Calculated properties

We ran vdW-DF2 on Sb substituting for Ti in TiSn2S6 in P-3m1 (1 in 4) (remark: doubtful: it includes the strain energy of another functional's geometry) and found that its substitution energy is 3.87 eV. When Cd incorporated on the In sublattice (CdIn) (next to 1 S and 3 Te) in In2Te2S in #8 (sublattice concentration 1/12) is calculated with LDA (remark: doubtful: it includes the strain energy of another functional's geometry), the substitution energy is -0.03 eV.